| crystal | symmetry | theory | result |
|---|---|---|---|
| Li2B3O4F3 | P212121 | r2SCAN | refractive indices for light polarised (along a) 1.373; refractive indices for light polarised (along b) 1.450; refractive indices for light polarised (along c) 1.436 |
| W₂Bi₃SbO₁₂ | P1, No. 1 | r2SCAN | refractive indices for light polarised (at θ = 80° from z and φ = 108° from x) 2.335; refractive indices for light polarised (at θ = 82° from z and φ = −160° from x) 2.382; refractive indices for light polarised (at θ = 13° from z and φ = −31° from x) 2.410 |